DFT results

When the reaction of the SiGe oxide model cluster Ge(OH)₂F-OSiH₃ with HF and H₃O⁺ in water that breaks the Ge–O bond (extra explicit H2O: 3, etchant: 1 mol/L, preassociated, mechanism: associative) is calculated with PBE0-D3(BJ)/SMD//B3LYP-D4 (remark: this method missed its lab check; in ωB97M-V/SMD it lies below a neighboring minimum, so is no barrier from that side), the ΔG at 25 °C from the separated reactants to the first transition state (Ge–F bond formation with hydrogen transfer) is 31.1 kJ/mol, the ΔG of TS2 vs. separated reactants (H transfer, 25 °C) is 16.0 kJ/mol and the ΔG(TS5) vs. separated reactants (H transfer, 25 °C) is 24.3 kJ/mol.
We ran scalar-relativistic r2SCAN on a two-atom system of uncharged H and N in free space (classical trajectories on the repulsive branch of the lowest potential curve found, N impinging on stationary H, laboratory impact energy) (remark: not checked against measurements) and found that its nuclear stopping cross section per target atom at a projectile energy of 1490 eV is 70.7 eV Å², its nuclear stopping cross section per target atom at a projectile energy of 4469 eV is 79.6 eV Å² and its nuclear stopping cross section per target atom at a projectile energy of 14896 eV is 62.2 eV Å².
We ran DFT (r2SCAN) on an O atom (bonded to 2 Ga and 1 Zn; 2.32 Å from the defect) at interstitial H (charge -1; as a hydroxyl; nearest metals In at 2.7 Å, In at 2.8 Å, In at 2.8 Å, Ga at 2.9 Å and Zn at 3.3 Å) in amorphous In-Ga-Zn oxide (In:Ga:Zn = 3:1:2) (remark: such values missed their lab check; a learned potential made the glass; it may ionize in a larger cell; metals trap two of the electrons, and in HSE06 such forms are almost never as stable as charge +1) and found that its C_Q(¹⁷O) is 4.63 MHz and its asymmetry η_Q of the quadrupole coupling tensor is 0.65.
When SiH3 adsorbed on Si0.5Ge0.5(100)-(2×1), with one H on each dimer atom (coverage 0.82 per nm², reacted: SiH4 (with H from the surface, unbound)) is calculated with r2SCAN+rVV10 (remark: not checked against measurements; one random arrangement of the alloy; other products may be lower), the energy of reactive adsorption from the gas phase, negative for exothermic adsorption is -1.03 eV.
When Mo impurity in HfN (hafnium nitride) (Fm3̄m) (rich limits from the elemental reference phases or the onset of spontaneous vacancy formation, neglecting secondary compound phases) is calculated with RPBE on r2SCAN geometries (remark: the same calculation in r2SCAN missed its lab check), the activation energy for Hf-vacancy-mediated diffusion at equilibrium under Hf-rich conditions, referenced to the most stable site is 4.50 eV and the N-rich equilibrium activation enthalpy of diffusion via V_Hf, with its most stable site as the zero of energy is 3.73 eV.
We ran PBE0-D3(BJ) on gaseous Sb(OH)2 and found that its Sb-O bond length (central atom to ligand) is 1.963 Å, its intrinsic atomic orbital (IAO) charge of the central Sb atom is 0.96 e and its atoms-in-molecules (AIM) charge of the central Sb atom is 1.26 e.
We ran transition-state theory on RPBE//r2SCAN+rVV10 on the reaction O-H* + MoOCl4 → O-MoCl4(OH)* (addition across a double bond) on α-cristobalite SiO₂(101) with 4.9 Q3 silanols (single Si-OH) per nm² (1.63 nm² surface cell) (remark: not checked against measurements; a higher saddle may lie on the way) and found that its lg(r/s⁻¹) per free surface site, gas → TS, 1 Torr, 100 °C is -21.2, its lg(r/s⁻¹) per free surface site, gas → TS, 1 Torr, 200 °C is -16.7, its lg(r/s⁻¹) per free surface site, gas → TS, 1 Torr, 300 °C is -13.8 and its lg(r/s⁻¹) per free surface site, gas → TS, 1 Torr, 400 °C is -11.7.
We ran r2SCAN+rVV10 on atomic O adsorbed on 4H-SiC(000-1), with one H on each top C atom (coverage 1.02 per nm², reacted: OH (with H from the surface, on C)) (remark: not checked against measurements; other products may be lower) and found that its energy of reactive adsorption from the gas phase, negative for exothermic adsorption is -3.88 eV.
When tricarbonyl(cycloheptatriene)molybdenum adsorbed on Cu₂O(100) slab with 5.6 bridge-bonded OH per nm² (native Cu oxide model) (1.43 nm² supercell, gas pressure 10 Pa) is calculated with transition-state theory on HSE06-D3(BJ)//r2SCAN+rVV10 (remark: not checked against measurements), the log₁₀ of the equilibrium fractional surface coverage of the undissociated molecule at 250 °C, reactions excluded is -4.6.
We ran r2SCAN+rVV10//rev-vdW-DF2 on the dissociation of adsorbed BHF into adsorbed BH and F on Mo(110) (remark: the same calculation in rev-vdW-DF2 missed its lab check) and found that its transition-state energy relative to the adsorbed reactant is 1.16 eV.
When the N-for-O substitution in amorphous In-Zn oxide with 5 In to every 1 Zn (at an O site originally bonded to Zn at 2.04 Å, In at 2.27 Å, In at 2.32 Å, In at 2.43 Å, In at 2.53 Å, Fermi level at the conduction band minimum, against ½N2 and ½O2) is calculated with DD-PBE0 (remark: a learned potential made the glass; not checked against measurements, and a related check on crystals missed; a single hole may be bound too weakly; one site in one model), the formation energy of the defect in the 0 charge state is 4.55 eV.
We ran DFT (r2SCAN) on interstitial O in rutile tin dioxide (P4₂/mnm) (charge state 0) (remark: such values missed their lab check) and found that its initial-state ΔBE(O 1s) vs. defect-free crystal (single atom at r = 0.0 Å from defect center) is 1.37 eV, its initial-state ΔBE(O 1s) vs. defect-free crystal (single atom at r = 1.5 Å from defect center) is 1.39 eV, its initial-state ΔBE(O 1s) vs. defect-free crystal (single atom at r = 2.5 Å from defect center) is -0.12 eV, its initial-state ΔBE(O 1s) vs. defect-free crystal (single atom at r = 2.6 Å from defect center) is -0.16 eV, its O 1s binding energy shift from the defect-free crystal in the initial-state approximation, for one atom 2.8 Å from the defect centre (lower value of 2 site types at this distance) is -0.06 eV and its initial-state ΔE_B(O 1s) w.r.t. perfect crystal (one atom at r = 2.8 Å from defect center, higher-valued of 2 site types at this r) is 0.23 eV.
We ran ωB97M-V/SMD//B3LYP-D4 on aqueous InCl2(H2O)-AsH2 (before any attack on the bond shown by the dash) and found that its Wiberg bond index of the In–As bond to the leaving group is 0.97, its IAO atomic charge at the In centre is 1.06 e, its IAO-derived partial atomic charge on the As being displaced is -0.10 e, its ε_HOMO is -9.009 eV and its LUMO level (possibly a diffuse orbital) is 0.092 eV.
When Sc on Ga's site in zinc-blende GaAs (F-43m) (neutral) is calculated with DFT (PBEsol) (remark: from a small supercell, whose images affect the defect strongly), the Sc–As distance to the 4 nearest As neighbors is 2.58 Å and the Sc–As bond-stretching stiffness for each of the 4 As atoms closest to Sc is 6.7 eV/Å².
We ran LC-ωPBE-D3(BJ)/SMD//B3LYP-D4 with no outer waters on the formation of [Zr(CHO₂)(OH)₃(H₂O)₂] and H₂O from [Zr(OH)₄(H₂O)₂] and CH₂O₂ in aqueous solution (ligand, in any protonation state: formate) (remark: not checked against measurements, and ωB97M-V/SMD's mean absolute error on binding constants is 8.1 log units) and found that its log_10 K (25 °C) is 6.3.
We ran r2SCAN+rVV10 on SiH3(NMe2) adsorbed on bare Pt(111) (coverage 0.94 per nm², reacted: split into SiC2H6N (on Pt) and 3 × H (on Pt), 3 Si-H bonds opened) and found that its nonlocal dispersion contribution to the adsorption energy is -0.47 eV.
When a hydroxyl's H at interstitial H (charge +1) in amorphous InGaZnO4 is calculated with HSE06 on r2SCAN geometries (remark: such values missed their lab check, which had only other elements; a learned potential made the glass; some sites aren't minima in HSE06; some sites include a lasting rearrangement of the glass), the ²H quadrupole coupling e²qQ/h (C_Q), average magnitude over the 11 sites with the H-bearing O bonded to 1 In and 2 Zn is 0.238 MHz.
When the reaction Si2H6* + Cl* → SiH3SiH2* + HCl* on Co/Si-terminated CoSi(100) is calculated with harmonic transition-state theory on r2SCAN+rVV10//rev-vdW-DF2 (remark: the same calculation in rev-vdW-DF2 missed its lab check on barriers; the slab's lower magnetic state isn't used), the log10 of the forward rate constant in s⁻¹ at 200 °C, per site at unit coverages is 4.1, the log10 of the forward rate constant in s⁻¹ at 300 °C, per site at unit coverages is 5.6, the log10 of the forward rate constant in s⁻¹ at 400 °C, per site at unit coverages is 6.7 and the log10 k_b (s⁻¹ per site, unit coverages) at 300 °C is 9.3.
We ran PBE0-D3(BJ)//ωB97M-V on the gas-phase reaction InCl3 + HF → InFCl2 + HCl (remark: not checked against measurements; the saddle lies below the separated products; the barrier from the reactants' complex may be much higher) and found that its one-step activation enthalpy at 298 K relative to the separated reactants is 6.5 kJ/mol.
We ran r2SCAN+rVV10 on the clean (101) surface of anatase TiO₂ with 0.9 O nm⁻² exchanged for Cl at a ratio of 2 Cl per O (1.16 nm² surface cell) and found that its mean net atomic charge (Bader) before modification, surface Ti that gains 1 added Cl neighbours is 2.31 e, its mean net atomic charge (Bader) after modification, surface Ti with 1 added Cl neighbours is 2.30 e, its avg. Ti-O back bond length, surface before modification, intact bonds, surface Ti with 1 added Cl is 1.950 Å and its average length of the unbroken Ti–O back bonds after surface modification, for surface Ti atoms with 1 added Cl attached is 1.945 Å.
When gaseous CoCl(CO)3 (name: tricarbonylchlorocobalt) is calculated with ωB97M-V//ωB97X-D3(BJ), the Co 3d weight in the excess-electron MO of the relaxed anion is 67 %, the C 2p weight in the excess-electron MO of the relaxed anion is 13 %, the O 2p weight in the excess-electron MO of the relaxed anion is 6 %, the Cl 3p weight in the excess-electron MO of the relaxed anion is 6 %, the C 2s weight in the excess-electron MO of the relaxed anion is 4 % and the excess-electron orbital RMS radius (optimised anion) is 1.5 Å.
We ran ωB97X-D3(BJ) on the reactant complex of the gas-phase oxidative addition Ru(Me-amd)2(CO) + H2O → RuH(Me-amd)2(OH)(CO) (singlet; Me-amd: N,N'-dimethylacetamidinate) and found that its O-H bond length (bond that breaks during the reaction) is 0.98 Å, its O-H Mayer bond order (bond broken by the reaction) is 0.94, its ruthenium–oxygen distance for the bond that the reaction forms is 2.24 Å, its Mayer bond order of the Ru–O bond formed in the reaction is 0.34, its ruthenium–hydrogen distance for the bond that the reaction forms is 2.45 Å and its Mayer bond order of the Ru–H bond formed in the reaction is 0.04.
We ran RPBE on rescaled r2SCAN geometries on a free-standing 0.9 nm thick (010) film of TiSi2 (Cmcm) (6 atomic layers, both faces Si-terminated and cut 1.99 Å above the next Ti layer) (remark: this method missed its lab check on elements' work functions) and found that its WF is 5.05 eV.
We ran ωB97M-V without VV10//ωB97X-D3(BJ) on gaseous SiH3(NMe2) (name: (dimethylamino)silane) and found that its magnitude of the dipole moment is 1.02 D.
We ran DFT (PBEsol) on (Ca, Ge)-codoped w-GaN with Ca on 8.33% and Ge on 8.33% of cation sites (cell and ions relaxed to zero stress, single Ga₄₀Ca₄Ge₄N₄₈ SQS cell) (remark: the same calculation in HSE06 missed its lab check) and found that its theoretical energy gap (counting any defect levels) is 1.32 eV.
We ran hybrid DFT (HSE06) on the tetragonal (P42/nmc) phase of ZrO₂ doped with B on 6.25% of cation sites, with 1.56% of the O sites vacant for charge compensation (cell and ions relaxed to zero stress, single Zr₃₀B₂O₆₃ SQS cell) (remark: not checked against measurements; the tetragonal cell is distorted, and is tetragonal only on average) and found that its shortest lattice parameter of the pseudocubic cell is 5.091 Å, its second-longest pseudocubic lattice parameter is 5.093 Å and its longest pseudocubic lattice constant is 5.171 Å.
When an O atom (in CH3O3S; bonded to S, and to Al of the surface; accepting an H bond from O) of the adsorbed product of the step OH* + MeSO3H → O3SMe* + H2O on hydroxylated (0001) surface of α-Al₂O₃ with a bridging OH density of 15.3 nm⁻² (0.73 nm⁻² coverage) is calculated with HSE06 ΔSCF on r2SCAN+rVV10 geometries (remark: its lab check passed, but had no case like this; the product may have lower forms), the BE(O 1s) relative to E_vac of the surface prior to adsorption (single-line experimental calibration) is 536.50 eV and the oxygen 1s core-electron binding energy shift (ΔCEBE) from the same level in the substrate is 2.35 eV.
When C-doped polar orthorhombic Hf₀.₅Zr₀.₅O₂ (Pca2₁) with C on 6.25% of cation sites (fully relaxed, one Hf₁₅Zr₁₅C₂O₆₄ SQS, lowest unconstrained polarization switching pathway found for 32 f.u.) is calculated with DFT-LDA (remark: not checked against measurements), the transition-state energy for polarization switching, relative to the initial polar state is 54.6 meV per formula unit.
We ran RPBE//rev-vdW-DF2 on the reaction Rh(cyclo[CH2CHCHCHCHCH])(EtCp)* → Rh(EtCp)* + cyclo[CH2CHCHCHCHCH]* on Rh(111) (remark: this method puts whole depositions too far uphill) and found that its ΔE_rxn (species adsorbed separately) is -1.20 eV.
When Cu diffusion by exchange with a vacancy in MoP (molybdenum phosphide) (P6̄m2) (substituting for Mo, as a complex with a vacant Mo site) is calculated with DFT (r2SCAN) (remark: a structure wasn't relaxed in its final electronic state), the net atomic charge of Cu from Bader analysis, lowest-energy state is 0.41 e, the Cu magnetic moment in the lowest-energy configuration is 0.0 Bohr magnetons, the relaxation volume in the lowest-energy state is -1.7 Å³, the d_min(Cu-P) in the lowest-energy configuration is 2.44 Å and the d_min(Cu-Mo) in the lowest-energy configuration is 3.10 Å.
We ran rev-vdW-DF2 on surface-bound SiH₄ on silicon-terminated tetragonal WSi₂(112) and found that its adsorption-induced change in zero-point energy is 0.02 eV, its net QTAIM charge on the adsorbate is -0.03 e, its work function change upon adsorption at one adsorbate per 1.24 nm² is -0.03 eV and its ω_max of the adsorbate (harmonic) is 2175 1/cm.
We ran HSE06 ΔSCF on r2SCAN geometries on O-site C adjacent to Ga-site Si in monoclinic gallium oxide (charge -1, on the O site with 4 Ga at 1.87 to 2.07 Å and the Ga site with 4 O at 1.84 to 1.87 Å, atom: C with 1 Si at 1.76 Å and 3 Ga at 1.95 to 2.00 Å, part of the defect) (remark: such values missed their lab check) and found that its C 1s core-level binding energy shift relative to interstitial C in charge state +4 is -12.09 eV.